{"compound": "a shorted capacitor of polar (Pca21) Hf0.5Zr0.5O2 (001) between Mo(110) electrodes", "system": "8 cation planes thick, ordered alloy, bcc Mo strained to fit the film, abrupt single-domain model, polarization counted from cubic fluorite, polarized from bottom to top, with one O moved from the film's outermost layer into the electrode at the bottom interface, one per 79 Å², neutral cell", "method": "LDA on r2SCAN+rVV10 geometries", "remark": "not checked against measurements; the moved atom left the layer that it was put in; an unfinished lab check has two electrodes in the wrong order", "ΔE for O transfer (film → electrode) [eV]": 2.12}
{"compound": "a shorted capacitor of polar (Pca21) Hf0.5Zr0.5O2 (001) between Co-ended CoSi2(001) electrodes", "system": "8 cation planes thick, ordered alloy, fluorite-type CoSi2 strained to fit the film, abrupt single-domain model, polarization counted from cubic fluorite, polarized from bottom to top, with one O moved from the film's outermost layer into the electrode at the bottom interface, one per 53 Å², neutral cell", "method": "PBEsol with a finer k-mesh on r2SCAN+rVV10 geometries", "remark": "not checked against measurements; the electrode is strained by up to 5.1%; an unfinished lab check has two electrodes in the wrong order", "ΔE for O transfer (film → electrode) [eV]": 2.51}
{"compound": "short-circuited Ir(110)/Pca2_1-Hf₀.₅Zr₀.₅O₂(001)/Ir(110) heterostructure", "system": "8 cation planes thick, ordered alloy, fcc Ir strained to fit the film, abrupt single-domain model, polarization counted from cubic fluorite, polarized from bottom to top, with one O moved from the film's outermost layer into the electrode at the bottom interface, one per 79 Å², neutral cell", "method": "LDA on r2SCAN+rVV10 geometries", "remark": "not checked against measurements; an unfinished lab check has two electrodes in the wrong order", "ΔE for O transfer (film → electrode) [eV]": 4.62}
{"compound": "short-circuited CoAl(110)/Hf₀.₅Zr₀.₅O₂(001)/CoAl(110) capacitor with a ferroelectric Pca2_1 film", "system": "8 cation planes thick, ordered alloy, CsCl-type CoAl strained to fit the film, abrupt single-domain model, polarization counted from cubic fluorite, polarized from bottom to top, with one O moved from the film's outermost layer into the electrode at the top interface, one per 79 Å², neutral cell", "method": "r2SCAN+rVV10", "remark": "not checked against measurements; the electrode is strained by up to 6.9%; an unfinished lab check has two electrodes in the wrong order", "ΔE for O transfer (film → electrode) [eV]": 2.93}
{"compound": "short-circuited Pt(110)/Pca2_1-Hf₀.₅Zr₀.₅O₂(001)/Pt(110) heterostructure", "system": "8 cation planes thick, ordered alloy, fcc Pt strained to fit the film, abrupt single-domain model, polarization counted from cubic fluorite, polarized from bottom to top, with one O moved from the film's outermost layer into the electrode at the top interface, one per 79 Å², neutral cell", "method": "LDA on r2SCAN+rVV10 geometries", "remark": "not checked against measurements; the electrode is strained by up to 5.7%; an electrode reconstructed; the defect is spread over several sites; includes a change in the film far from the defect; includes the electrode's rearranging; an unfinished lab check has two electrodes in the wrong order", "ΔE for O transfer (film → electrode) [eV]": 2.92}
{"compound": "short-circuited W(110)/Pca2_1-Hf₀.₅Zr₀.₅O₂(001)/W(110) heterostructure", "system": "8 cation planes thick, ordered alloy, bcc W strained to fit the film, abrupt single-domain model, polarization counted from cubic fluorite, polarized from bottom to top, with one O moved from the film's outermost layer into the electrode at the top interface, one per 79 Å², neutral cell", "method": "PBEsol with a finer k-mesh on r2SCAN+rVV10 geometries", "remark": "not checked against measurements; an unfinished lab check has two electrodes in the wrong order", "ΔE for O transfer (film → electrode) [eV]": 3.03}
{"compound": "short-circuited MoSi₂/o-Hf₀.₅Zr₀.₅O₂/MoSi₂ heterostructure (polar Pca2_1 phase, Si-terminated electrodes, all layers (001)-oriented)", "system": "8 cation planes thick, ordered alloy, tetragonal MoSi2 strained to fit the film, abrupt single-domain model, polarization counted from cubic fluorite, polarized from bottom to top, with one O moved from the film's outermost layer into the electrode at the bottom interface, one per 53 Å², neutral cell", "method": "RPBE on r2SCAN+rVV10 geometries", "remark": "not checked against measurements; an unfinished lab check has two electrodes in the wrong order", "ΔE for O transfer (film → electrode) [eV]": 3.46}
{"compound": "a shorted capacitor of polar (Pca21) Hf0.5Zr0.5O2 (001) between Ta-ended TaN(111) electrodes", "system": "8 cation planes thick, ordered alloy, rock-salt TaN strained to fit the film, abrupt single-domain model, polarization counted from cubic fluorite, polarized from bottom to top, with one O moved from the film's outermost layer into the electrode at the top interface, one per 79 Å², neutral cell", "method": "RPBE on r2SCAN+rVV10 geometries", "remark": "not checked against measurements; an electrode reconstructed; the vacancy moved or changed its form; the defect is spread over several sites; an unfinished lab check has two electrodes in the wrong order", "ΔE for O transfer (film → electrode) [eV]": 1.30}